DFT results

| Crystal | Space group | System | Theory | ²⁷Al quadrupolar coupling constant [MHz] | Spin-up minus spin-down electron count in the atom's Voronoi cell [electrons] |
|---|---|---|---|---|---|
| wurtzite AlN | P63mc | Ga on Al's site next to Li on Al's site, charge 0, spin 1, about Cs symmetry, nucleus: Al with 4 N at 1.87 to 1.92 Å, 1.92 Å from the atom with the most spin | PBEsol on HSE06 geometries | 5.04 | 0.002 |